1. monoclinic S4 Se4 Si1 Sn3 [P2/m], -0.75% biaxial strain in the (100) plane: HLE17 theoretical smallest valence-to-conduction band gap at the same k-point 1.398 eV